Simulation summary

formula, symmetry, case, theory, remark, result
gas-phase dissociative ionization e⁻ + Hf(NMe2)(OEt) → Hf(OEt) + NMe2⁺ (rearranged) + 2 e⁻, -, -, CCSD(T)//ωB97X-D3(BJ), not checked against measurements, 0 K thermochemical threshold energy 9.71 eV
MoC, P-6m2, "Pt migration by the vacancy mechanism, on Mo's site, paired with a vacancy of Mo", optB86b-vdW on r²SCAN geometries, not checked against measurements; activation energies built on it missed their lab check, "barrier to migration parallel to the (001) plane 3.45 eV; upper bound on the 3D migration barrier 3.66 eV; E_saddle,max (solute hops) − E_min (solute–vacancy pair) 3.33 eV"